Computed values

[SevenNet-0+D3(BJ) (machine-learned potential)] barium strontium zirconium oxide (BaSrZr2O6) (P4/mmm, #123): energy relative to the composition-weighted average of BaZrO3 and SrZrO3 in their Pm-3m forms = 0.263 meV/atom